Simulation summary

Within GGA-PBEsol, tetragonal cesium pentafluoroaluminate (P4/mmm, #123) is found to have a formation enthalpy of -3.26 eV/atom.
The (100) surface plane of orthorhombic cerium gallate (Pnma, #62) (8.2 Å thick layer) was studied in GGA-PBEsol, where its magnetic moment per atom equals 0.17 μB per atom.
Within PET-OMat-S (machine-learned potential), a neutral Cd vacancy in MgCdTe2 (Pmn21) (32-atom cell, from the pure elements) is found to have an E_form of 2.56 eV.
Within DSH, tetragonal LaAg5F8 (I-4m2, #119) is found to have a calculated widest DOS gap near the Fermi level EF of 4.852 eV and a calculated gap between the highest occupied and lowest unoccupied levels of 4.852 eV.
Within HSE, hexagonal RbAlPH (P63mc, #186) is found to have a calculated widest DOS gap near the Fermi level EF of 2.974 eV and a calculated gap between the highest occupied and lowest unoccupied levels of 2.974 eV.
The (110) surface plane of Heusler NbCo2Al (8.3 Å thick layer) was studied in r²SCAN, where its magnetic moment per atom equals 0.31 μB per atom.
Within HSE, cubic VIrCoAl (F-43m, #216) (remark: doubtful: it includes the strain energy of another functional's geometry) is found to have a formation enthalpy of -0.84 eV/atom.
Br_Te in trigonal Ca2TeCl2 (P-3m1, #164) (site fraction 1/6) was studied in r2SCAN+D3(BJ), where its largest local spin magnetic moment μ_spin equals 0.046 Bohr magnetons.
Within HSE, orthorhombic Zr2VGe6 (C222, #21) is found to have a volume per atom of 16.7 Å³ per atom.
The (100) surface of Cd2SnSiP4 (I-4) (14.4 Å film) was studied in HSE, where its electron affinity equals 3.76 eV.
Within LDA, cubic U3Sb4 (I-43d, #220) (remark: doubtful: the moment doesn't fit the electron count, so bands are partly filled on this k-mesh) is found to have a calculated gap between the highest occupied and lowest unoccupied levels of 0.000 eV.
The (100) surface plane of tetragonal Rh4Pt5 (I4/mmm, #139) (8.2 Å thick layer) was studied in r²SCAN, where its surface energy γ equals 2.37 J m⁻².
Within GGA-PBEsol, rhombohedral Ca2LaN2 (R-3m, #166) is found to have a lowest zone-center optical phonon frequency (negative if imaginary) of 39.09 cm^-1.
Neutral V_Se in tetragonal Cd4MnSe4Te (I-4, #82) (30 atoms/cell) was studied in PBEsol+DMFT, where its maximum dynamically screened moment of a d shell in the paramagnetic state equals 4.844 Bohr magnetons and its maximum instantaneous local moment of a d shell equals 4.860 Bohr magnetons.
MgBeSe2 (I-42d) was studied in LDA, where its calculated widest DOS gap near the Fermi level EF equals 2.762 eV and its calculated gap between the highest occupied and lowest unoccupied levels equals 2.762 eV.
Within GGA-PBEsol, the (100) surface of Y4Ga2O (I4/mmm) (11.2 Å film) is found to have a calculated Eg of 0.00 eV.
orthorhombic Fe4PdNi5 (Pmmm, #47) was studied in LDA (remark: doubtful: it includes the strain energy of another functional's geometry), where its formation enthalpy equals 0.01 eV/atom.
Within r²SCAN, a neutral C vacancy in Hf3ZrCN3 (Pm-3m) (32-atom cell, from the pure elements) is found to have an E_form of 2.39 eV.
Within r2SCAN+D3(BJ), monoclinic Zr2TiSnTe8 (P2/m, #10) is found to have a mean interlayer d-spacing of 6.617 Å.
The (100) surface plane of monoclinic Nb2NiGe2 (C2/m, #12) (12.8 Å thick layer) was studied in r²SCAN, where its surface energy γ equals 1.87 J m⁻².
Within HSE, the (100) surface of Cs2CuBrCl6 (I4/mmm) (7.5 Å film) is found to have a calculated Eg of 1.77 eV.
VFePtPd (I-4m2) was studied in vdW-DF2 (remark: doubtful), where its density of states within about 0.2 eV of the Fermi energy equals 0.890 states/eV per atom, its mean magnitude of the group velocity on the Fermi surface equals 2.565 10⁵ m/s, its spin polarisation in the vicinity of the Fermi level equals -65.74 % and its largest local spin magnetic moment μ_spin equals 2.590 Bohr magnetons.
Within r2SCAN+SOC, a neutral Si vacancy (site 7 of 14) in GeSi7 (R3m) (48-atom cell, Ge-rich) (remark: doubtful: it includes the strain energy of another functional's geometry) is found to have an E_form of 3.17 eV.
Neutral V_Ru in tetragonal Mg3Ru (I4/mmm, #139) (Ru-rich environment, 32 atoms per supercell) was studied in HSE (remark: doubtful: it includes the strain energy of another functional's geometry), where its E_form equals 0.40 eV.
Within SG4, neutral V_Pd in orthorhombic BaMg4Pd (Pmma, #51) (vs. pure elements, 24 atoms/cell) (remark: doubtful: it includes the strain energy of another functional's geometry) is found to have an E_form of 1.92 eV.
Within HSE, N_C in tetragonal CaMo2Ge2C (P4/mmm, #123) (site fraction 1/4) is found to have a substitutional energy of -0.91 eV.
Within PBEsol+DMFT, a (10-10) slab of LaScPd2Ga2 (ca. 12 Å thick) is found to have a maximum dynamically screened moment of a d shell in the paramagnetic state of 0.012 Bohr magnetons, a maximum instantaneous local moment of a d shell of 0.775 Bohr magnetons and a quasiparticle mass enhancement of 1.005.
Pb_Mg in tetragonal Mg2Au9Ag (P4/mmm, #123) (site fraction 1/4) was studied in HSE, where its density of states within about 0.4 eV of the Fermi energy equals 0.258 states/eV per atom.
Within r2SCAN+D3(BJ), MoW3Te8 (Pm) is found to have a formation enthalpy of -0.16 eV/atom.
Neutral V_Al (site 1 of 2) in orthorhombic ordered Al2Ge0.5Si0.5O5 (Amm2, #38) (vs. pure elements, 48 atoms/cell) was studied in r2SCAN+D3(BJ) (remark: doubtful: it includes the strain energy of another functional's geometry), where its E_form equals 13.16 eV.
Within WC, tetragonal ScZrSi (P4/nmm, #129) (remark: doubtful: it includes the strain energy of another functional's geometry) is found to have a formation enthalpy of -0.67 eV/atom.
Within r2SCAN+SOC, a neutral N vacancy (site 3 of 3) in ZrNb5N6 (P-6m2) (48-atom cell, from the pure elements) (remark: doubtful: it includes the strain energy of another functional's geometry) is found to have an E_form of 3.33 eV.